*CH$_{3}$C(O)$_{2}$CHC(CH$_{3}$)O + *O → *CH$_{3}$C(O)$_{2}$CHC(CH$_{2}$)O + *OH on Rh(100)
functional: r2SCAN+rVV10//rev-vdW-DF2
remark: not checked against measurements
reaction energy at infinite separation of the adsorbed species: -0.61 eV